Calculated properties

Calculations on Si(nPr)(OMe)3 adsorbed on amorphous HfO2 with 6.7 OH per nm² (undissociated, 0.42 molecules/nm²) with r2SCAN+rVV10 (remark: one small patch, and a learned potential made the glass) yield a shortest bond from adsorbate O to surface Hf of 2.39 angstrom, a largest change in Si–O bond distance upon adsorption of 0.039 angstrom and a largest change in C–O bond distance upon adsorption of 0.019 angstrom.